We ran r2SCAN with HSE06 band edges on a Kᵢ center in IGZO (space group R3m, rhombohedral) and found that its E(+/0) - E_VBM is 2.98 eV and its E_CBM - E(+/0) is 0.03 eV. When Ba6Pd2Ge (space group Fmmm) is calculated with r2SCAN+rVV10, the ρλ product along the least favorable axis is 197 ×10⁻¹⁶ Ω m². We ran DFT-r2SCAN on the 197Au Mössbauer parameters of Nb₄AuSnB₂ (space group P6̄m2, hexagonal) and found that its Au Mössbauer ΔEQ is -3.72 mm/s, its zz component of the Au electric-field-gradient tensor in its principal axis system is -35.1 ×10²¹ V/m² and its gold electric field gradient (EFG) asymmetry parameter is 0.00. When holes in Pb5I2F8 (space group R3m) is calculated with HSE06 with spin–orbit coupling, the S (600 K, doping 1e+18 cm⁻³) is 552 uV/K, the S (600 K, doping 1e+19 cm⁻³) is 354 uV/K, the S (600 K, doping 1e+20 cm⁻³) is 164 uV/K and the S (600 K, doping 1e+21 cm⁻³) is 83 uV/K. When CaFeO2Cl (space group C2/m) is calculated with DFT-r2SCAN, the asymptotic Curie temperature is -607 K. When SrAuSbTe₃ (space group P2₁/m, monoclinic) is calculated with r2SCAN+rVV10, the zz component of the Au electric-field-gradient tensor in its principal axis system is -5.28 ×10²¹ V/m² and the gold electric field gradient (EFG) asymmetry parameter is 0.76. When a V_Sn center in AgCuZnSnTe₄ (space group I4̄, tetragonal) is calculated with DFT-HSE06 (remark: further charges may be stable), the E(2+/+) - E_VBM is 0.07 eV and the E_CBM - E(2+/+) is 0.37 eV. We ran r2SCAN with spin–orbit coupling on MnRh3Al4 (space group Pmmm) and found that its MAE density is 0.34 MJ/m³ and its E_MAE is 0.23 meV per magnetic atom. When YbNi₃ (space group R3̄m, rhombohedral) is calculated with DFT-r2SCAN, the mean net atomic charge of Yb from Bader analysis is 1.35 e and the mean net atomic charge of Ni from Bader analysis is -0.45 e. We ran r2SCAN with spin–orbit coupling on Ca₃GaAs₃ (space group Pnma, orthorhombic) (remark: The undoped crystal's own electrons and holes change the coefficient by 10 μV/K or more up to 10¹⁹ per cm³ at 900 K, and the second set's often at heavier doping and lower temperature too. Those values hang on the gap, and on giving electrons and holes the same relaxation time. r2SCAN usually makes a gap too narrow. HSE06 gives these bands a gap of 0.95 eV) and found that its a-axis Seebeck coefficient αa (undoped, T = 300 K) is -366 uV/K and its Seebeck coefficient along b at zero doping and T = 300 K is -371 uV/K. We ran DFT-r2SCAN on amorphous Fe48Co22Si19B11 (remark: a learned potential made the glass; the density missed its lab check) and found that its tensile modulus is 146.734 GPa. When electrons in SrAl12O19 (space group P63/mmc) is calculated with r2SCAN with spin–orbit coupling, the peak relaxation-time-normalized power factor at room temperature is 2.8 ×10¹⁰ W/(m K² s), the peak relaxation-time-normalized power factor at 600 K is 7.5 ×10¹⁰ W/(m K² s) and the peak relaxation-time-normalized power factor at 900 K is 12 ×10¹⁰ W/(m K² s). We ran DFT-r2SCAN on the 99Ru Mössbauer parameters of La₆RuSn₂ (space group P6̄2m, hexagonal) and found that its Ru quadrupole coupling constant is 0.18 mm/s, its zz component of the Ru electric-field-gradient tensor in its principal axis system is 2.28 ×10²¹ V/m² and its ruthenium electric field gradient (EFG) asymmetry parameter is 0.00. When interstitial Ba in Ba2In2O5 (space group Ima2) (in the growth that favours it most) is calculated with r2SCAN with HSE06 band edges (remark: further charges may be stable), the defect formation energy at mid-gap is 1.12 eV. We ran r2SCAN with spin–orbit coupling on FeNi14Sb (space group P4/mmm) and found that its MAE density is 0.34 MJ/m³, its E_MAE is 0.029 meV per magnetic atom, its μ₀H_K is 1.1 T, its dimensionless magnetic hardness (κ) is 0.85 and its theoretical maximum energy product is 116 kJ/m³. We ran HSE06 with spin–orbit coupling on electrons in NH4Al(CO3)(OH)2 (space group Pnma) and found that its maximum power factor per unit relaxation time (PF/τ) for Seebeck magnitudes ≥ 100 μV/K at room temperature is 3.4 ×10¹⁰ W/(m K² s).